amorphous InGaZnO4 generated with a cooling rate of 3 K/ps, Zn atom (bonded to 4 O at 1.89 to 2.12 Å), melt-quench model no. 4, without defects
functional: HSE06 on r2SCAN geometries
remark: such values missed their lab check; a learned potential made the glass; the sign means little, as η is near 1
⁶⁷Zn quadrupole coupling C_Q (eQV_zz/h): 31.8 MHz